{"formula": "S4SnTe4W3", "sg": "P3m1, no. 156", "xc": "PBE+D3(BJ)", "formation energy [eV per atom]": -0.34}
{"formula": "Ca2RuO4 (dicalcium ruthenate)", "sg": "Cmce, no. 64", "xc": "rSCAN", "remark": "doubtful: it includes the strain energy of another functional's geometry", "formation energy [eV per atom]": -2.41}